formula & case & method & remark & O K-edge absorption cross section at the 1st of 2 peaks [Mb] & cross section at the 2nd of 2 maxima in the O K-edge NEXAFS [Mb] \\
\hline
amorphous InGaZnO₄ cooled from the melt at 3 K/ps & O atom (neighbours Ga at 1.96 Å (which has 4 O), In at 2.09 Å (5 O), In at 2.17 Å (5 O), Zn at 2.25 Å (5 O); 1.8 Å from the defect) at an O vacancy (charge +2; the missing O was bonded to 2 In and 1 Ga; nearest metals In at 2.0 Å, Ga at 2.1 Å, Ga at 2.5 Å, In at 2.7 Å and Ga at 3.3 Å), 1 eV smearing, energy calibration from the experimental ZnO peak position & LAK with a full core hole on r2SCAN geometries & not checked against measurements; a learned potential made the glass & 1.35 & 0.64 \\